At the r2SCAN+U level, MnNaAsO4 [No. 74] (element: Na) shows an energy above rivals once emptied of Na of 68 meV per atom.